Computed values

Within r2SCAN+rVV10, YInTe3 [R3m] (temperature: 300) is found to have a highest directional κ_L at 300 K (r2SCAN+vdW) of 4.9 W/mK, a κ_lat anisotropy (most conductive over least conductive direction) at T = 300 K in r2SCAN with a dispersion correction of 5.0, an isotope-pure κ_ph at T = 300 K, averaged over directions (BTE, r2SCAN) of 3.65 W/mK, a r2SCAN+vdW average phonon linewidth-to-frequency ratio at 300 K of 1.3 %, a four-phonon contribution to the total scattering rate of heat-carrying phonons at 300 K (BTE, r2SCAN) of 12 % and a mean free path above which phonons carry half of the heat at 300 K (Boltzmann transport, r²SCAN) of 44.9 nm.